Within HSE06 (CP2K, on a learned potential's structure), Si migration along the Si⁰-Si³⁺-O path at the Si(110)/SiO₂ interface (model A, entry 7, Si-Si bond length 2.34 Å, Si-O-Si bond angle 131°) is found to have an energy change ΔE of the diffusion jump of 0.130 eV.